Calculated properties

Q: What does r²SCAN+U give for Ba3MgNp2O9 (C2, no. 5)?
A: The O 2p orbital occupancy per atom is 4.9 and the occupied O 2p band center relative to the valence band maximum is -3.00 eV.

Q: What does r²SCAN+rVV10 give for C8H6BrNO3 (P-1, no. 2)?
A: The N 2p orbital occupancy per atom is 1.9, the occupied N 2p band center relative to the valence band maximum is -7.53 eV, the Br 4p orbital occupancy per atom is 5.0 and the occupied Br 4p band center relative to the valence band maximum is -1.11 eV.

Task: estimate the r²SCAN result for YCu2As2O4Te2 (C2/m, no. 12).
Answer: Y 4d orbital occupancy per atom 1.1, occupied Y 4d band center relative to the Fermi level -5.07 eV, Cu 3d orbital occupancy per atom 9.8, occupied Cu 3d band center relative to the Fermi level -2.76 eV, As 4s orbital occupancy per atom 1.4 and occupied As 4s band center relative to the Fermi level -8.78 eV

Q: What does r²SCAN give for Cd2Ta2O7 (Fd-3m)?
A: The Cd 4d orbital occupancy per atom is 10, the occupied Cd 4d band center relative to the valence band maximum is -6.04 eV, the Ta 5d orbital occupancy per atom is 2.3, the occupied Ta 5d band center relative to the valence band maximum is -3.82 eV, the O 2p orbital occupancy per atom is 5.0 and the occupied O 2p band center relative to the valence band maximum is -2.13 eV.

Q: What does r²SCAN give for Ti3NbGe2C2 (P3m1, no. 156)?
A: The Ti 3d orbital occupancy per atom is 2.8, the occupied Ti 3d band center relative to the Fermi level is -2.76 eV, the Nb 4d orbital occupancy per atom is 4.1, the occupied Nb 4d band center relative to the Fermi level is -3.46 eV, the Ge 4s orbital occupancy per atom is 1.5 and the occupied Ge 4s band center relative to the Fermi level is -8.90 eV.

Q: What does r²SCAN+rVV10 give for La4GeSb2 (I-42d, no. 122)?
A: The Ge 4p orbital occupancy per atom is 3.0, the occupied Ge 4p band center relative to the Fermi level is -1.59 eV, the Sb 5s orbital occupancy per atom is 1.5, the occupied Sb 5s band center relative to the Fermi level is -9.29 eV, the Sb 5p orbital occupancy per atom is 3.6 and the occupied Sb 5p band center relative to the Fermi level is -2.56 eV.

Q: What does r²SCAN give for Zr3Ni4Sb4 (I-42m, no. 121)?
A: The Sb 5p orbital occupancy per atom is 3.7 and the occupied Sb 5p band center relative to the valence band maximum is -3.02 eV.

Task: estimate the r²SCAN result for CuAlTeS (Cc, no. 9).
Answer: Cu 3d orbital occupancy per atom 9.8, occupied Cu 3d band center relative to the valence band maximum -1.87 eV, Al 3p orbital occupancy per atom 1.7, Te 5s orbital occupancy per atom 1.7, occupied Te 5s band center relative to the valence band maximum -11.66 eV and Te 5p orbital occupancy per atom 4.6

Task: estimate the r²SCAN+U result for Sr2FePdO6 (R-3, no. 148).
Answer: Fe 3d orbital occupancy per atom 5.6, occupied Fe 3d band center relative to the Fermi level -5.53 eV, Pd 4d orbital occupancy per atom 7.7, occupied Pd 4d band center relative to the Fermi level -4.12 eV, O 2p orbital occupancy per atom 5.1 and occupied O 2p band center relative to the Fermi level -2.27 eV

Q: What does r²SCAN give for LaTc2C2 (Fddd, no. 70)?
A: The La 5d orbital occupancy per atom is 2.1, the La 4f orbital occupancy per atom is 0.2, the occupied La 4f band center relative to the Fermi level is -1.67 eV, the Tc 4d orbital occupancy per atom is 6.0, the occupied Tc 4d band center relative to the Fermi level is -2.87 eV and the C 2p orbital occupancy per atom is 3.1.

Task: estimate the r²SCAN+U result for ZnAl2VO6 (C2/c, no. 15).
Answer: O 2p orbital occupancy per atom 5.1 and occupied O 2p band center relative to the valence band maximum -3.99 eV

Q: What does r²SCAN give for NbOsB (Pbam, no. 55)?
A: The Nb 4d orbital occupancy per atom is 4.1, the occupied Nb 4d band center relative to the Fermi level is -3.81 eV, the Os 5d orbital occupancy per atom is 6.9, the occupied Os 5d band center relative to the Fermi level is -3.81 eV, the B 2p orbital occupancy per atom is 2.5 and the occupied B 2p band center relative to the Fermi level is -5.05 eV.

Task: estimate the r²SCAN result for VPd12Au3 (P4/mmm, no. 123).
Answer: V 3d orbital occupancy per atom 3.7, occupied V 3d band center relative to the Fermi level -2.13 eV, Pd 4d orbital occupancy per atom 9.3, occupied Pd 4d band center relative to the Fermi level -2.49 eV, Au 5d orbital occupancy per atom 9.7 and occupied Au 5d band center relative to the Fermi level -3.98 eV

Q: What does r²SCAN give for Sc3ZrZn4 (P4/mmm)?
A: The Sc 3d orbital occupancy per atom is 2.1, the occupied Sc 3d band center relative to the Fermi level is -1.57 eV, the Zr 4d orbital occupancy per atom is 3.6, the occupied Zr 4d band center relative to the Fermi level is -1.58 eV, the Zn 3d orbital occupancy per atom is 9.9 and the occupied Zn 3d band center relative to the Fermi level is -7.22 eV.

Q: What does r²SCAN give for Sc6MnIn2 (P-62m, no. 189)?
A: The In 5p orbital occupancy per atom is 2.8 and the occupied In 5p band center relative to the Fermi level is -1.87 eV.

Q: What does r²SCAN+rVV10 give for Ag2In2SiSe6 (Cc)?
A: The Se 4p orbital occupancy per atom is 4.6 and the occupied Se 4p band center relative to the valence band maximum is -2.70 eV.

Q: What does r²SCAN+rVV10 give for C14H10Cl4Fe2N8 (P2_1/c, no. 14)?
A: The H 1s orbital occupancy per atom is 0.6, the occupied H 1s band center relative to the valence band maximum is -7.45 eV, the Cl 3p orbital occupancy per atom is 5.6 and the occupied Cl 3p band center relative to the valence band maximum is -3.79 eV.

Task: estimate the r²SCAN result for Rb2CuRhF6 (Fm-3m, no. 225).
Answer: Rb 4p orbital occupancy per atom 6.0, occupied Rb 4p band center relative to the valence band maximum -10.30 eV, Cu 3d orbital occupancy per atom 9.6, occupied Cu 3d band center relative to the valence band maximum -0.64 eV, Rh 4d orbital occupancy per atom 7.3 and occupied Rh 4d band center relative to the valence band maximum -2.41 eV

Q: What does r²SCAN give for Sr2Pd5As3 (Ibam, no. 72)?
A: The Pd 4d orbital occupancy per atom is 9.4, the occupied Pd 4d band center relative to the Fermi level is -3.11 eV, the As 4s orbital occupancy per atom is 1.7, the occupied As 4s band center relative to the Fermi level is -11.48 eV, the As 4p orbital occupancy per atom is 3.8 and the occupied As 4p band center relative to the Fermi level is -3.71 eV.

Q: What does r²SCAN give for Sc2ZrCo (P4/mmm, no. 123)?
A: The Sc 3d orbital occupancy per atom is 1.9, the occupied Sc 3d band center relative to the Fermi level is -1.49 eV, the Zr 4d orbital occupancy per atom is 3.2, the occupied Zr 4d band center relative to the Fermi level is -1.02 eV, the Co 3d orbital occupancy per atom is 7.9 and the occupied Co 3d band center relative to the Fermi level is -1.95 eV.

Task: estimate the r²SCAN result for Mg4InSn5 (P4/mmm).
Answer: In 5s orbital occupancy per atom 1.5, occupied In 5s band center relative to the Fermi level -4.13 eV, In 5p orbital occupancy per atom 1.5, occupied In 5p band center relative to the Fermi level -4.01 eV, Sn 5s orbital occupancy per atom 1.7 and occupied Sn 5s band center relative to the Fermi level -7.04 eV

Task: estimate the r²SCAN+rVV10 result for Sr2GeSe2S2 (Ama2, no. 40).
Answer: Ge 4s orbital occupancy per atom 1.2, occupied Ge 4s band center relative to the valence band maximum -9.28 eV, Ge 4p orbital occupancy per atom 2.3, Se 4p orbital occupancy per atom 4.9, occupied Se 4p band center relative to the valence band maximum -1.33 eV and S 3p orbital occupancy per atom 5.0

Q: What does r²SCAN give for La4IrPtAu2 (P2/m, no. 10)?
A: The Pt 5d orbital occupancy per atom is 8.9, the occupied Pt 5d band center relative to the Fermi level is -3.67 eV, the Au 5d orbital occupancy per atom is 9.6 and the occupied Au 5d band center relative to the Fermi level is -5.06 eV.

Q: What does r²SCAN give for Y2MgZn4Al3 (P-4m2)?
A: The Y 4d orbital occupancy per atom is 2.4, the occupied Y 4d band center relative to the Fermi level is -1.91 eV, the Zn 3d orbital occupancy per atom is 9.9, the occupied Zn 3d band center relative to the Fermi level is -7.61 eV, the Al 3p orbital occupancy per atom is 3.1 and the occupied Al 3p band center relative to the Fermi level is -2.68 eV.